DFT results

HSE06+rVV10 on r2SCAN+rVV10 geometries predicts that one Al atom on free-standing pristine monolayer h-BN, at 6% biaxial tension (remark: not checked against measurements) has a barrier to cross the sheet from its landing position of 2.76 eV.
RPBE on r2SCAN+rVV10 geometries predicts that Nb adatom on a free-standing 1T-HfSe2 monolayer containing a single top-layer Se vacancy (remark: not checked against measurements; may not be converged) has a through-layer migration barrier for an atom landing on the upper face, relative to its landing site of 1.70 eV and an energy barrier for penetration through the sheet from below, measured from the landing site of 2.03 eV.